crystal  space group  case  method  remark  (0/−1) level relative to the valence band maximum [eV]  (0/−1) level's depth below the conduction band minimum [eV]
KMgP<sub>3</sub>O<sub>9</sub>  P-6c2  substitutional Li on the Mg site  r²SCAN with HSE06 band edges  further charges may be stable  1.86  5.15